Calculated properties

formula, space group, system, lab value, functional, remark, result
A15 IrMo3, -, -, -, PET-MAD-S 1.6 (machine-learned potential), -, formation energy -0.09 eV/atom
NiMnIn2, P4/mmm, -, -, PBE+D2, doubtful: it includes the strain energy of another functional's geometry, formation energy 0.15 eV/atom
AsSbSe2Te, -, "2D slab, two monolayers in the same orientation, selenium above arsenic", -, PBE+D3, doubtful, electron affinity 4.61 eV
NaLi2Si, I4/mmm, -, -, r²SCAN, -, theoretical band gap 0.00 eV
beta-cristobalite SiO2, Fd-3m, -, "SiO2 (amorphous): electron mass 0.5 m_e (film, tunnelling effective mass, thermally grown thin oxide, Fowler-Nordheim tunnelling)", r²SCAN, -, electron effective mass 0.60 m_e
PbBr2, P42/mnm, -, -, GGA-PBE, -, hole mass (harmonic mean over directions) 1.164 m_e
TiAg4Se4, I-42m, -, -, GGA-PBEsol, doubtful, hole mass (harmonic mean over directions) 2.314 m_e
In3GaAl2As6, P-4m2, -, -, PBE+D3, -, theoretical band gap 0.42 eV
NiPdSeTe, P3m1, -, -, GGA-PBE, -, volume 18.8 Å³/atom
SnVSe2S2, P-3m1, 4/4 SL, -, PBE+D3(BJ), -, density of states within about 0.4 eV of the Fermi level 0.479 states/eV per atom; spin polarisation near the Fermi level 68.52 %; largest spin moment on one atom 1.210 μB
fcc Pt, -, -, -, rSCAN, doubtful, density of states within about 0.4 eV of the Fermi level 1.476 states/eV per atom
HfSTe, -, "2D slab, two monolayers in the same orientation, tellurium above sulfur", -, DFT-LDA, doubtful, work function 5.19 eV